1. monoclinic (ClF2)(AsF6) (#15): BSE on r2SCAN linear dichroism of the Cl K edge 2.06 Mb, depth of the Cl K edge's first peak under the conduction band by the Bethe-Salpeter equation 6.9 eV